compound	space group	method	result
InAg2F6	P42/mnm	DFT (r2SCAN)	mean Bader basin volume (Ag) 17.4 Å³; mean Bader basin volume (In) 11.5 Å³; mean Bader basin volume (F) 15.0 Å³
Pd4Y3Si4	Immm	DFT (r2SCAN)	mean Bader basin volume (Y) 15.3 Å³; mean Bader basin volume (Pd) 21.6 Å³; mean Bader basin volume (Si) 17.9 Å³
AgSrTe2S4	I-42m	DFT (r2SCAN)	mean Bader basin volume (Ag) 19.9 Å³; mean Bader basin volume (Sr) 19.4 Å³; mean Bader basin volume (Te) 26.3 Å³; mean Bader basin volume (S) 25.7 Å³
AlAu3V12	Pmmm	DFT (r2SCAN)	mean Bader basin volume (V) 12.2 Å³; mean Bader basin volume (Au) 22.8 Å³; mean Bader basin volume (Al) 15.1 Å³
Pt3LaGe2	C2/m	DFT (r2SCAN)	mean Bader basin volume (La) 20.2 Å³; mean Bader basin volume (Pt) 20.8 Å³; mean Bader basin volume (Ge) 14.5 Å³
Na5Li3Ti5O14	P1	DFT (r2SCAN)	mean Bader basin volume (Na) 7.6 Å³; mean Bader basin volume (Li) 3.2 Å³; mean Bader basin volume (Ti) 6.9 Å³; mean Bader basin volume (O) 14.6 Å³
Al3Sc2La	P4/mmm	DFT (r2SCAN)	mean Bader basin volume (La) 24.6 Å³; mean Bader basin volume (Sc) 12.9 Å³; mean Bader basin volume (Al) 26.9 Å³
CdBiKCl6	P-31c	r2SCAN+rVV10	mean Bader basin volume (K) 21.7 Å³; mean Bader basin volume (Bi) 20.4 Å³; mean Bader basin volume (Cd) 15.8 Å³; mean Bader basin volume (Cl) 34.6 Å³
MnNi3Cu	C2	DFT (r2SCAN)	mean Bader basin volume (Mn) 10.5 Å³; mean Bader basin volume (Ni) 11.6 Å³; mean Bader basin volume (Cu) 11.6 Å³
Mg2Ir12P7	P-6	DFT (r2SCAN)	mean Bader basin volume (Mg) 5.7 Å³; mean Bader basin volume (Ir) 17.2 Å³; mean Bader basin volume (P) 12.2 Å³
Li4Fe3Nb2V3O16	P1	r2SCAN+U	mean Bader basin volume (Li) 3.0 Å³; mean Bader basin volume (Fe) 7.7 Å³; mean Bader basin volume (Nb) 9.2 Å³; mean Bader basin volume (V) 7.8 Å³; mean Bader basin volume (O) 13.4 Å³
Co2FeMn	Imm2	DFT (r2SCAN)	mean Bader basin volume (Mn) 11.1 Å³; mean Bader basin volume (Fe) 11.6 Å³; mean Bader basin volume (Co) 12.2 Å³
C12H44Cl6N6O4	P-1	r2SCAN+rVV10	mean Bader basin volume (C) 7.8 Å³; mean Bader basin volume (H) 4.2 Å³; mean Bader basin volume (O) 19.4 Å³; mean Bader basin volume (N) 10.3 Å³; mean Bader basin volume (Cl) 34.2 Å³
TaPd2Au	Pmmm	DFT (r2SCAN)	mean Bader basin volume (Ta) 13.7 Å³; mean Bader basin volume (Pd) 16.1 Å³; mean Bader basin volume (Au) 18.0 Å³
Au2NiMgO6	C2/c	r2SCAN+U	mean Bader basin volume (Mg) 4.8 Å³; mean Bader basin volume (Ni) 8.7 Å³; mean Bader basin volume (Au) 16.1 Å³; mean Bader basin volume (O) 11.8 Å³
Y6Sb3AsSe2	C2/m	r2SCAN+rVV10	mean Bader basin volume (Y) 16.4 Å³; mean Bader basin volume (Sb) 40.1 Å³; mean Bader basin volume (As) 34.9 Å³; mean Bader basin volume (Se) 33.3 Å³
Ru2Cr3V4	P-3m1	DFT (r2SCAN)	mean Bader basin volume (V) 10.5 Å³; mean Bader basin volume (Cr) 12.6 Å³; mean Bader basin volume (Ru) 19.6 Å³
PdRh6Nb5	Immm	DFT (r2SCAN)	mean Bader basin volume (Nb) 13.3 Å³; mean Bader basin volume (Rh) 17.1 Å³; mean Bader basin volume (Pd) 15.6 Å³
V2MoCr3	Cmmm	DFT (r2SCAN)	mean Bader basin volume (V) 11.3 Å³; mean Bader basin volume (Mo) 16.7 Å³; mean Bader basin volume (Cr) 13.0 Å³
TaW2	P-3m1	DFT (r2SCAN)	mean Bader basin volume (Ta) 14.5 Å³; mean Bader basin volume (W) 17.4 Å³
OsTaSb	F-43m	DFT (r2SCAN)	mean Bader basin volume (Ta) 15.3 Å³; mean Bader basin volume (Os) 22.7 Å³; mean Bader basin volume (Sb) 21.3 Å³
Al4Mg8Sr	I4/mmm	DFT (r2SCAN)	mean Bader basin volume (Sr) 21.6 Å³; mean Bader basin volume (Mg) 10.5 Å³; mean Bader basin volume (Al) 42.8 Å³
YBi2	I4/mcm	r2SCAN+rVV10	mean Bader basin volume (Y) 17.8 Å³; mean Bader basin volume (Bi) 37.9 Å³
V4C2P	Cmcm	DFT (r2SCAN)	mean Bader basin volume (V) 8.9 Å³; mean Bader basin volume (C) 10.8 Å³; mean Bader basin volume (P) 17.3 Å³